Calculated properties

[PBEsol on HSE06 geometries] wurtzite AlN in P6_3mc, #186, Ge incorporated on the Al sublattice adjacent to a missing Al atom, charge +1, spin 3/2, about Cs symmetry, nucleus: Al with 4 N at 1.87 to 1.90 Å, 3.18 Å from the atom with the most spin, mean of 2 alike: quadrupole coupling eQVzz/h of ²⁷Al = 3.89 MHz, net spin on the atom (in its Voronoi cell) = 0.002 electrons
[HSE06] theta-Al2O3, N incorporated on the O sublattice adjacent to a missing Al atom, charge +1, spin 1/2, on the Al site with 4 O at a mean 1.77 Å and the O site with 3 Al at a mean 1.83 Å, about C1 symmetry, nucleus: Al with 6 O at 1.85 to 2.00 Å, part of the defect, 2.73 Å from the atom with the most spin: quadrupole coupling eQVzz/h of ²⁷Al = 6.32 MHz, field-gradient asymmetry η = 0.70, net spin on the atom (in its Voronoi cell) = 0.000 electrons